First-principles data

compound & space group & system & functional & remark & result \\
\hline
ThSiO4 & P21/c & electrons & HSE06 + spin-orbit coupling & The electrons are so heavy that they may hop rather than move in bands, which the calculation assumes & thermopower at 900 K for a doping level of 1e+18 cm⁻³ -853 μV K⁻¹; thermopower at 900 K for a doping level of 1e+19 cm⁻³ -655 μV K⁻¹; thermopower at 900 K for a doping level of 1e+20 cm⁻³ -456 μV K⁻¹; thermopower at 900 K for a doping level of 1e+21 cm⁻³ -258 μV K⁻¹ \\
MgRhOsO$_{6}$ & #102 & - & DFT-r2SCAN & - & η of the EFG at Rh 0.50 \\
Ti8CoNi3 & P4/mmm & - & r²SCAN + spin-orbit coupling & - & MAE per unit volume -0.025 MJ/m³; anisotropy energy E$_{ani}$ -0.027 meV per magnetic atom \\
Cs$_{2}$RbCaF$_{6}$ & #225 & - & DFT-HSE06 & - & computed electronic band gap 0.12 eV \\
C$_{2}$H$_{9}$NO$_{6}$P$_{2}$ & #2 & free holes & HSE06 + spin-orbit coupling & - & maximum S²σ/τ at 600 K 16 ×10¹⁰ W/(m K² s); maximum S²σ/τ at 900 K 18 ×10¹⁰ W/(m K² s) \\
Zr$_{3}$Pt$_{4}$Sb$_{4}$ & #121 & - & HSE06 + spin-orbit coupling & - & Seebeck coefficient α at 600 K without doping 51 μV K⁻¹ \\
CrNi5 & Cmmm & - & r²SCAN + spin-orbit coupling & - & Cr orbital moment for magnetization along the c axis 0.008 μB; Cr orbital magnetic moment (spin quantization axis along b) 0.001 μB \\
FrHg$_{3}$F$_{9}$ & #191 & - & DFT-r2SCAN & - & principal component of the electric field gradient at the mercury site 5.55 ×10²¹ V/m²; η of the EFG at Hg 0.92; Hg quadrupolar coupling magnitude 51.9 MHz; highest nuclear quadrupole resonance frequency of mercury 29.4 MHz \\
Cu$_{2}$CdSiTe$_{2}$S$_{2}$ & #42 & - & DFT-r2SCAN & - & Cu root mean square displacement (1D RMSD) at 0 K 0.055 Å; Cd root mean square displacement (1D RMSD) at 0 K 0.048 Å; Si root mean square displacement (1D RMSD) at 0 K 0.049 Å; Te root mean square displacement (1D RMSD) at 0 K 0.039 Å; S root mean square displacement (1D RMSD) at 0 K 0.052 Å \\
CaCu$_{2}$O$_{4}$ & #88 & neutral O vacancy (VO), in the oxygen-rich limit & DFT-r2SCAN & - & E$_{form}$ 2.07 eV \\
BaPd$_{2}$Sb$_{2}$ & #129 & - & DFT-r2SCAN & - & lowest plasmon frequency 11.93 eV \\
MgInGaTe$_{4}$ & #82 & - & r²SCAN+rVV10 and r²SCAN & - & m* (hole polaron) 0.75 m_e \\
CaMn$_{6}$Ge$_{6}$ & #191 & - & r²SCAN + spin-orbit coupling & - & MAE per unit volume 0.15 MJ/m³; anisotropy energy E$_{ani}$ 0.030 meV per magnetic atom; magnetic anisotropy field H$_{K}$ 0.46 T; magnetic hardness parameter κ 0.52; theoretical maximum energy product 140 kJ/m³ \\
KCuPuS$_{3}$ & #63 & - & r²SCAN shifted to the HSE06 gap & - & direct absorption coefficient at 589 nm 21 per μm \\
HgSnPo & #129 & - & r²SCAN+rVV10 & - & principal component of the electric field gradient at the mercury site 7.27 ×10²¹ V/m²; η of the EFG at Hg 0.00; Hg quadrupolar coupling magnitude 68.0 MHz; highest nuclear quadrupole resonance frequency of mercury 34.0 MHz \\
Ba$_{2}$PtGa$_{3}$ & #69 & - & DFT-r2SCAN & - & principal component of the electric field gradient at the platinum site 30.7 ×10²¹ V/m²; η of the EFG at Pt 0.42 \\